Computed values

We ran r2SCAN meta-GGA on an In atom (bonded to 5 O; 3.15 Å from the defect) at interstitial H (charge +1; as a hydroxyl; nearest metals Ga at 2.5 Å, In at 2.7 Å, In at 2.8 Å, Ga at 3.1 Å and In at 3.1 Å) in amorphous InGaZnO₄ (remark: not checked against measurements; a learned potential made the glass; without the cell's charged background, about 0.2 eV higher per unit of positive charge; with the core hole its sign may differ) and found that its initial-state In 1s core-level binding energy shift relative to the In average in the defect-free film is -0.12 eV and its initial-state chemical shift of the In 1s XPS binding energy from the same atom's defect-free value is 0.08 eV.